Q: What does HSE06 hybrid DFT give for Hf3NbC2N2 (space group Pmm2)?
A: The density of states within about 0.2 eV of the Fermi level is 0.208 states/eV per atom.